First-principles data

Crystal	Space group	Functional	Result
KHgZnF6	P-31c	r²SCAN	field gradient Vzz (Hg) 9.36 ×10²¹ V/m²; field gradient's asymmetry (Hg) 0.00
tetragonal PtScSr	P4/nmm, No. 129	r²SCAN	field gradient Vzz (Pt) -19.2 ×10²¹ V/m²; field gradient's asymmetry (Pt) 0.00
Sc4HfIr5	P4/mmm	r²SCAN	field gradient Vzz (Hf) -2.85 ×10²¹ V/m²; quadrupole coupling size (Hf) 232 MHz; highest NQR line (Hf) 49.8 MHz
LaMgCoGe2	I-4m2	r²SCAN	field gradient Vzz (La) 3.06 ×10²¹ V/m²; field gradient's asymmetry (La) 0.12; quadrupole coupling size (La) 15.2 MHz; highest NQR line (La) 3.26 MHz; field gradient Vzz (Mg) -0.30 ×10²¹ V/m²; field gradient's asymmetry (Mg) 0.48
tetragonal Al9Ir2Y	I41/amd, No. 141	r²SCAN	field gradient Vzz (Ir) 15.4 ×10²¹ V/m²; field gradient's asymmetry (Ir) 0.34; quadrupole coupling size (Ir) 304 MHz; highest NQR line (Ir) 155 MHz
Mg2Ir2Si	C2/c	r²SCAN	field gradient Vzz (Ir) -35.6 ×10²¹ V/m²; field gradient's asymmetry (Ir) 0.27
monoclinic InAuLa4	P21/m, No. 11	r²SCAN	field gradient Vzz (Au) 33.2 ×10²¹ V/m²; field gradient's asymmetry (Au) 0.32; quadrupole coupling size (Au) 440 MHz; highest NQR line (Au) 224 MHz
La3PN	P21/m	r2SCAN+rVV10	field gradient Vzz (P) -1.16 ×10²¹ V/m²; field gradient's asymmetry (P) 0.31; field gradient Vzz (N) -1.83 ×10²¹ V/m²
monoclinic PtY2Si	P21/m, No. 11	r²SCAN	field gradient Vzz (Pt) 47.1 ×10²¹ V/m²; field gradient's asymmetry (Pt) 0.05
rhombohedral CuIrSrBa	R3m, No. 160	r2SCAN+rVV10	field gradient Vzz (Ir) 16.8 ×10²¹ V/m²; field gradient's asymmetry (Ir) 0.00; quadrupole coupling size (Ir) 331 MHz; highest NQR line (Ir) 166 MHz
FrRbAu4P2	I-4m2	r2SCAN+rVV10	field gradient Vzz (Au) -61.4 ×10²¹ V/m²; field gradient's asymmetry (Au) 0.41; quadrupole coupling size (Au) 811 MHz; highest NQR line (Au) 417 MHz
monoclinic SnPtRh6	C2/m, No. 12	r²SCAN	field gradient Vzz (Pt) -4.03 ×10²¹ V/m²; field gradient's asymmetry (Pt) 0.02
CaIrO3	P6322	r²SCAN	field gradient Vzz (Ir) 24.4 ×10²¹ V/m²; field gradient's asymmetry (Ir) 0.00
orthorhombic UAuFrTe3	Cmcm, No. 63	r2SCAN+rVV10	field gradient Vzz (Au) -4.89 ×10²¹ V/m²; field gradient's asymmetry (Au) 0.19; quadrupole coupling size (Au) 64.6 MHz; highest NQR line (Au) 32.5 MHz
orthorhombic Ga2MgBa8	Imm2, No. 44	r²SCAN	field gradient Vzz (Mg) -0.49 ×10²¹ V/m²; field gradient's asymmetry (Mg) 0.12; quadrupole coupling size (Mg) 2.35 MHz; highest NQR line (Mg) 0.703 MHz; field gradient Vzz (Ga) 2.97 ×10²¹ V/m²; field gradient's asymmetry (Ga) 0.65
orthorhombic AuV2Ti	Ama2, No. 40	r²SCAN	field gradient Vzz (Au) 1.20 ×10²¹ V/m²; field gradient's asymmetry (Au) 0.99